DFT results

* Fe2Pd8Ag, (100) film, about 13 Å thick (on the ordered crystal's own axes), with Ru for the outermost Fe: OFR2 (remark: doubtful) work function 4.7 eV
* Rb2Cd2SSe2 (110) (#12), slab thickness = 8.1 Å: PBEsol surface energy 0.3 J/m²
* Ir5Rh4Co (#123), Ag dopant on an Ir site (AgIr) (site 2 of 3), 20% Ag doping: HSE12s (remark: doubtful: the cell isn't fully relaxed) density of states within about 0.4 eV of the Fermi level 0.647 states/eV per atom, spin polarisation near the Fermi level -2.86 %, net spin moment of the cell 1.654 μB, largest spin moment on one atom 2.588 μB
* Ba4ZnHgAsP3 (#1): PBEsol hole mass (harmonic mean over directions) 0.254 m_e, energy of mixing from Ba4Hg2AsP3 and Ba4Zn2AsP3 in the P1 structure 3.031 meV/atom